Calculated properties

Formula, Space group, Method, Spectral position of the reflectivity minimum [nm], Reflectance at the local minimum of the reflection spectrum [%]
Sc6CuAu5, Cmmm, r²SCAN, 500, 25
Sc4Pd2Zn, R-3m, r²SCAN, 460, 33